First-principles data

[r2SCAN on HSE06 geometries] cubic indium oxide, N_O, charge 0, spin 1/2, about C1 symmetry, nucleus: In with 1 N at 2.13 Å and 5 O at 2.17 to 2.25 Å, 2.13 Å from the atom with the most spin: quadrupole coupling eQVzz/h of ¹¹⁵In = -193 MHz, net spin on the atom (in its Voronoi cell) = -0.007 electrons
[r2SCAN+rVV10] Hf-doped 180° (100) domain wall (Hf on the Zr site) in the polar orthorhombic Pca2_1 phase of ZrO₂, same tetragonal distortion in both domains, no polar-layer offset, q = 0, defect at nonpolar parent coordinates (0, 0, 0), 51 Å² of DW per defect, DW motion without O leaving its cation tetrahedron (remark: not checked against measurements; the fixed cell favours places midway through a step; depends on the cell's width): barrier for the wall to step through the defect (easier direction) = 0.220 eV, barrier for the wall to step through the defect (harder direction) = 0.221 eV, highest overall climb for the wall to pass the defect (easier direction) = 0.225 eV, highest overall climb for the wall to pass the defect (harder direction) = 0.225 eV
[r2SCAN+rVV10] HfO₂:Yb (Pca2₁, 12.5% cation-site substitution, 3.12% of O sites vacant for charge balance), stress-free, Hf₂₈Yb₄O₆₂ SQS supercell, one configuration (remark: not checked against measurements): mean optical permittivity = 4.59
[r²SCAN] amorphous In-Ga oxide (In:Ga = 1:2), Ga atom (bonded to 4 O; 3.26 Å from the defect) at an O vacancy holding one H (charge -1; as H on metal; the missing O was bonded to 4 In; nearest metals In at 2.0 Å, In at 2.1 Å, In at 2.2 Å, In at 2.8 Å and Ga at 3.3 Å) (remark: not checked against measurements; a learned potential made the glass; metals trap two of the electrons, and in HSE06 such forms are almost never as stable as charge +1; without the cell's charged background, about 0.2 eV higher per unit of positive charge; with the core hole its sign may differ): initial-state Ga 1s binding-energy shift (relative to its element's mean in the defect-free film) = 0.09 eV, initial-state Ga 1s binding-energy shift (relative to the same atom without the defect) = -0.07 eV
[r2SCAN+rVV10] a 3-atom Mo cluster on Si(100)-(2×1), with one OH and one H on each dimer, and every OH on the same side of the row, lowest form found, including any reaction with the surface (remark: an atom lies within the surface; it reacts with the surface, and a lower structure may well be missing): shortest Mo-Mo distance within the cluster = 2.34 Å, shortest distance to a surface H atom = 1.70 Å, net Hirshfeld spin moment on the cluster = 0.0 μB, adhesion energy against the free cluster frozen in this shape (positive if bound) = 8.14 eV
[rev-vdW-DF2//r2SCAN+rVV10] Si₀.₅Ge₀.₅(100) (2×1) reconstruction with one Cl on each atom of the dimers, etch step (*Ge)(*Si)SiCl2 + Cl(g) → (*Si)SiCl3 + *Ge• (Cl• breaking the Si-Ge back bond, from the Si side; once the site has reacted with 1 Cl2), 1.22 nm^2 surface supercell (remark: r2SCAN+rVV10 missed its lab check on barriers; includes the strain of a crowded layer; its electronic state is in doubt; one random arrangement of the alloy; semilocal DFT tends to lower or remove radicals' barriers; the saddle covers only a later part of the step; the saddle covers only part of the step): reverse barrier = 0.54 eV
[r2SCAN on HSE06 geometries] InGaZnO4 in P2/m, S on O's site, Ga and Zn ordered in rows, charge +3, spin 1/2, on the O site with 3 In and 1 Zn at a mean 2.12 Å, about C1 symmetry, nucleus: S with 1 O at 1.63 Å, 1 Zn at 2.37 Å and 1 In at 2.49 Å, part of the defect and with the most spin (remark: this charge is never the stable one): quadrupole coupling eQVzz/h of ³³S = 43.4 MHz, net spin on the atom (in its Voronoi cell) = 0.465 electrons
[rev-vdW-DF2] step BF* + H* → HF* + B* on the (111) facet of Ir (remark: not checked against measurements): reaction energy (each species adsorbed separately) = 2.23 eV
[transition-state theory on r2SCAN+rVV10] amorphous TiO2 with 4.1 OH per nm², reaction C6H6N* + H2O → aniline + OH* at a full inhibitor layer of aniline (bound by aniline + OH* → C6H6N* + H2O; 2.7 per nm²), 1.46 nm² cell, gas at 10 Pa (remark: this method missed its lab check on layers' densities and losses; a lower path may exist; one patch of a glass that a learned potential made): log10 of the net rate per site in s⁻¹, ignoring competing reactions (150 °C) = 3.5, log10 of the net rate per site in s⁻¹, ignoring competing reactions (250 °C) = 3.0, log10 of the net rate per site in s⁻¹, ignoring competing reactions (350 °C) = 2.7, log10 of the net rate per site in s⁻¹, ignoring competing reactions (450 °C) = 2.5
[optB88-vdW//rev-vdW-DF2] the reaction MoCp(CO)(NO)* → Mo(CO)(NO)* + (Cp)* on Mo(321) (remark: this method puts whole depositions too far uphill): reaction energy (each species adsorbed separately) = -0.58 eV
[r2SCAN+rVV10] a shorted capacitor of polar (Pca21) Hf0.5Zr0.5O2 (001) between W(110) electrodes, 6 cation planes thick, ordered alloy, bcc W strained to fit the film, abrupt single-domain model, polarization counted from cubic fluorite, at the interface that the polarization points away from (remark: not checked against measurements): areal density of contacts from the film's Hf to the electrode's W = 15.1 per nm², shortest length of contacts from the film's Hf to the electrode's W = 2.96 Å, mean length of contacts from the film's Hf to the electrode's W = 3.52 Å
[r²SCAN] N at the coincidence interface of Cu(111) with Ta-terminated trigonal Ta2N(0001), most stable interstitial site, one solute atom per 0.72 nm², matched at 13:9 surface cells, rotated by 13.9°, Ta2N strained by -1.2% and -1.2% (remark: not checked against measurements; an idealized interface, with no sites tried inside the Ta2N): segregation energy from an interstitial site in bulk Cu (negative if bound) = -2.63 eV
[PBEsol ΔSCF on r2SCAN geometries] sapphire (alumina), nearest-neighbor Hᵢ–Hf_Al pair, charge 0, atom: Hf with 1 H at 1.73 Å and 6 O at 2.01 to 2.18 Å, part of the defect (remark: such values missed their lab check, which had only other elements; the frozen core may make Hf's shifts 10 to 20% too large): core-level Hf 4f binding-energy shift (relative to Hf on Al's site at charge +1) = -1.51 eV
[PBEsol (partly with r2SCAN force constants) + T-matrix and Boltzmann transport] zinc-blende InAs in F-43m, Zr on In's site, charge +1, no free-carrier scattering, 1e20 defects/cm³ (remark: the same calculation in r2SCAN missed its lab check on dopants that give free carriers; the host's gap nearly or wholly closes in this functional): lattice thermal conductivity at 300 K (with only the defect's mass change) = 20.1 W/(m K)
[r2SCAN+rVV10] (1̄11)-oriented monoclinic HfO₂ after surface hydroxylation (2.3 × 10¹⁴ terminal and 2.3 × 10¹⁴ bridging OH groups/cm²), C atom (in C13H17Hf; bonded to H, 2 C and Hf; one of 8 alike) of the adsorbed product of the step O-H* + Hf(MeCp)2Me(OMe) → O-Hf(MeCp)2Me* + MeOH, 0.76 nm⁻² coverage (remark: the product may have lower forms): bond length C-H = 1.08 Å, shortest bond length C-C = 1.41 Å, longest bond length C-C = 1.42 Å, bond length C-Hf = 2.53 Å, height above the adsorbate-free surface's top heavy atom = 3.9 Å
[PBE0-D3(BJ)//ωB97X-D3(BJ)] the gas-phase dissociative electron attachment e⁻ + Mg(OAc) → Mg + OAc⁻ (remark: not checked against measurements): thermochemical threshold energy at 0 K = 0.51 eV
[scalar-relativistic r2SCAN] single gas-phase pair of neutral Rb and Pd atoms, lowest-lying state found, unrestricted orbitals: net number of unpaired spins (1.4 Å apart) = 1, net number of unpaired spins (1.5 Å apart) = 1, net number of unpaired spins (1.6 Å apart) = 1, net number of unpaired spins (1.8 Å apart) = 1, net number of unpaired spins (2 Å apart) = 1, net number of unpaired spins (2.2 Å apart) = 1
[HSE06 on r2SCAN geometries] amorphous 4:2:3 indium-gallium-zinc oxide, Ga atom (bonded to 4 O; 2.86 Å from the defect) at an O vacancy holding one H (charge +1; as H on metal; the missing O was bonded to 1 In, 1 Ga and 2 Zn; nearest metals Zn at 1.9 Å, Zn at 2.0 Å, Ga at 2.9 Å, Ga at 3.0 Å and In at 3.7 Å) (remark: such values missed their lab check; a learned potential made the glass; includes a lasting rearrangement of the glass): quadrupole coupling C_Q of ⁷¹Ga = 21.4 MHz
[r2SCAN-D4//ωB97X-D3(BJ)] gas-phase dissociation ZnEt(SMe) → Zn(SMe) + C2H5 (remark: not checked against measurements): bond dissociation energy at 0 K = 2.60 eV
[r2SCAN + T-matrix and Boltzmann transport] cubic boron arsenide, vacancy on B's site, charge state -3, free-carrier scattering neglected (remark: this method missed its lab check on dopants that give free carriers; a lower structure may have been missed; this charge state may not be the stable one): threshold defect concentration (lowering the lattice thermal conductivity at 300 K by 10%) = 3e+17 cm⁻³, threshold defect concentration (lowering the lattice thermal conductivity at 300 K by 50%) = 3.1e+18 cm⁻³
[r²SCAN] amorphous In-Ga-Zn oxide (In:Ga:Zn = 1:1:4), Zn atom (bonded to 4 O; 2.93 Å from the defect) at an O vacancy holding one H (charge +1; as H on metal; the missing O was bonded to 4 Zn; nearest metals Zn at 1.9 Å, Zn at 2.1 Å, Zn at 2.4 Å, Zn at 2.8 Å and Zn at 2.9 Å) (remark: not checked against measurements; a learned potential made the glass; without the cell's charged background, about 0.2 eV higher per unit of positive charge; with the core hole its sign may differ): initial-state Zn 1s binding-energy shift (relative to its element's mean in the defect-free film) = 0.49 eV, initial-state Zn 1s binding-energy shift (relative to the same atom without the defect) = 0.47 eV
[r2SCAN with HSE06 band edges] GeSi3 in P-4m2, Cd on Ge's site, an ordered alloy (remark: a further charge may be stable; this method missed its lab check): highest stable charge = 0.00 e
[r2SCAN+rVV10] Ta_W with an adjacent S vacancy in freestanding single-layer 2H-WS₂: most stable charge with Fermi level in mid gap = -1 e
[ωB97M-V//ωB97X-D3(BJ)] gas-phase reaction HfFCl₃⁻ → HfCl₃ + F⁻ (remark: not checked against measurements): dissociation energy at 0 K = 4.53 eV